Ce2SiGe [Pmn21] | LDA | cell volume per atom 22.4 A^3/atom
ordered Sn0.125Si0.875 [Pm, no. 6], -0.5% biaxial strain in the (001) plane | GGA-PBEsol | energy relative to the unstrained structure 0.619 meV atom⁻¹ | average in-plane stress (σxx + σyy)/2 (tensile > 0) -0.923 GPa
chalcopyrite AgAlSe2 | MACE-MPA-0 (machine-learned potential) (remark: without LO-TO splitting) | highest phonon wavenumber at q = 0 (without LO–TO splitting) 343 cm-1
ScInSi2O7 [C2, no. 5], +1% uniaxial strain along [010] | LDA | cell volume per atom 11.5 A^3/atom